DFT-r2SCAN run on Cd2SeTe in P-4m2, +3% uniaxial strain along [100], other dimensions held finished: hole conductivity effective mass (directional harmonic mean) = 0.208 mₑ, ΔE vs. the undeformed cell = 5.423 meV/atom, σ (uniaxial, tension positive) = 2.016 GPa